{"formula": "C_Al defect near the interface between amorphous Al₂O₃ and the amorphous InGaZnO₄ beneath it", "case": "0.1 Å into the amorphous Al2O3 from interface 2, at a site bonded to 4 O", "xc": "hybrid DFT (HSE06)", "remark": "one site in one model; shallow levels aren't counted; includes a wider rearrangement of the stack", "stable charge across the gap of amorphous InGaZnO4 [e]": 1}
{"formula": "substitutional In on the Si site near the a-SiO₂/a-InGaZnO₄ interface, model 2", "case": "5.7 Å into the amorphous SiO2 from interface 1, at a site bonded to 4 O", "xc": "TASK", "remark": "one site in one model; shallow levels aren't counted", "stable charge across the gap of amorphous InGaZnO4 [e]": -1}